RPA@PBEsol gives NiScNO (#47) (remark: doubtful: it includes the strain energy of another functional's geometry) a ΔHf of -1.57 eV/atom. r2SCAN predicts that CdKRbTe (#216) has a hole conductivity effective mass (directional harmonic mean) of 0.469 m₀, a Voigt–Reuss–Hill shear modulus of 8.68 GPa, an isotropic Young's modulus in the Voigt–Reuss–Hill (VRH) scheme of 21.85 GPa, a C11 of 23.12 GPa and a C12 of 10.98 GPa. r2SCAN+D4 gives Mg4CdZnS6 (P2/m) (at 4 GPa) a volume per atom of 16.9 Å³ per atom. r2SCAN predicts that tetragonal CdCu₂GeSe₄ (under uniaxial strain of +2.4% in the [110] direction) has an E_strain of 2.813 meV per atom and an axial stress under uniaxial loading (tensile positive) of 1.668 GPa. r2SCAN predicts that NbFeF₆ (#225) (alternating spin-up and spin-down (311) planes) has a magnetic moment of 0.00 Bohr magnetons per atom. PET-OMat-S (machine-learned potential) gives AlNi₂Ti (#225) a ΔHf of -0.63 eV/atom. RPA@r2SCAN gives TaCa₂O₄ (#139) a ΔHf of -2.96 eV/atom. GAM predicts that AlMg₂Si₂ (#71) (remark: doubtful: it relaxed to a cell whose proportions differ from the given one's by over 8%) has a volume per atom of 16.1 Å³ per atom. revTPSS gives CdPb₄S₄Te (#87) a calculated band gap of 0.79 eV. N12 predicts that Rh6CuNiGa8 (I4/mmm) has an average DOS within approximately ±0.4 eV of the Fermi level of 0.382 states/eV per atom. r2SCAN gives Fe₃As (#194) a magnetic moment of 2.04 Bohr magnetons per atom. HSE06 gives SnGa₄Ca₅ (#123) a ΔHf of -0.44 eV/atom. HSE06 predicts that B₂NSb (#160) has a volume per atom of 11.9 Å³ per atom. r2SCAN+D3(BJ) predicts that C₁₀H₄N₂S₂ (#14) ((010)-plane biaxial strain: +3%) has a calculated band gap of 2.07 eV. optB88-vdW predicts that C₁₄H₁₈Br₂N₂Pd (#2) (at p = 6 GPa) (remark: doubtful) has a hole conductivity effective mass (directional harmonic mean) of 3.777 m₀. PBEsol predicts that Fe4Co4PtNi (Amm2) (-3% uniaxial strain along [001]) has a magnetic moment of 1.71 Bohr magnetons per atom.